crystal  method  remark  result
In0.75Al0.25P/Si0.03125Ge0.96875 on Ge(110)  HSE06 + spin-orbit coupling  this method failed a lab check: barrier for electrons  conduction band offset Ec(Si₀.₀₃₁₂₅Ge₀.₉₆₈₇₅) − Ec(In₀.₇₅Al₀.₂₅P) -0.218 eV
hexagonal CrSi₂ (101̄0)/cubic TlBr (110) stack  r2SCAN+rVV10  -  shortest distance across the interface 2.37 Å
4H-SiC (0001̄) with a ScAg₄ overlayer  r²SCAN  -  interface energy 1.49 J/m^2
rhombohedral CaCO₃ (101̄1)/orthorhombic Li₃PO₄ (100) stack  r2SCAN+rVV10  -  work of separation (WoS) 0.63 J/m^2; shortest distance across the interface 1.96 Å; interfacial dipole 0.07 eV
AlN (0001̄) with a NbRh overlayer  r2SCAN with HSE06 band edges  this method failed its lab check  ΦBn 2.33 eV; ΦBp 3.28 eV
Al₂O₃ (011̄2) (corundum type)/Pt (111) interface  r2SCAN+rVV10  -  interfacial distance 2.11 Å
Rh(001) on WO3(001) (monoclinic tungsten trioxide structure)  r2SCAN+rVV10  -  interfacial distance 1.61 Å
R-3m Sr3P2O8(0001) on F-43m GaP(110)  r2SCAN+rVV10  -  work of separation (WoS) 0.27 J/m^2; shortest distance across the interface 3.23 Å; interfacial dipole -0.53 eV
film of a-BO₀.₉₁N₀.₃₉ on InAs  r²SCAN  a learned potential made the glass; this method failed its lab check  insulator density 1.680 g/cm^3; ε_inf (insulator) 2.305
hexagonal Ru₇B₃ (0001)/trigonal PtSe₂ (0001) stack  r2SCAN+rVV10  -  work of separation (WoS) 2.18 J/m^2; shortest distance across the interface 2.42 Å; interfacial contact potential -0.25 eV
film of a-Hf₀.₈Zr₀.₂O₂ on ML MoTe₂  r2SCAN with hybrid band edges  a learned potential made the glass; this method failed its lab check  ΔEc (Hf₀.₈Zr₀.₂O₂ minus MoTe₂) 1.819 eV; ΔEv (barrier for holes from MoTe₂ into Hf₀.₈Zr₀.₂O₂) 2.875 eV
cubic AlSb (110)/orthorhombic K₂Se₃ (100)  r2SCAN+rVV10 with HSE06 band edges  -  valence band offset Ev(AlSb) − Ev(K₂Se₃) 1.40 eV; conduction band offset Ec(AlSb) − Ec(K₂Se₃) 1.47 eV